First-principles data

Compound & Symmetry & System & Functional & Remark & A(¹¹⁵In) principal value (smallest in magnitude) [MHz] & Indium-115 hyperfine tensor eigenvalue with the second-largest absolute value [MHz] & A(¹¹⁵In) principal value (largest in magnitude) [MHz] \\
\hline
cubic indium oxide & - & H interstitial neighboring a Zn substitutional on In (H$_\text{i}$–Zn$_\text{In}$), charge +1, spin 1/2, on the In site with 6 O at a mean 2.19 Å, about C1 symmetry, nucleus: In with 6 O at 2.15 to 2.26 Å, 2.26 Å from the atom with the most spin & HSE06 & the isotropic part lacks core polarization & -56.0 & -58.0 & -62.7 \\
IGZO & P2/m & In vacancy neighboring a W substitutional on In (V$_\text{In}$–W$_\text{In}$), Ga and Zn ordered in rows, charge +2, spin 1, on the In site with 6 O at a mean 2.19 Å and the In site with 6 O at a mean 2.19 Å, about C2 symmetry, nucleus: In with 6 O at 2.13 to 2.21 Å, 2.19 Å from the atom with the most spin & HSE06 & the isotropic part lacks core polarization & -101 & -104 & -105 \\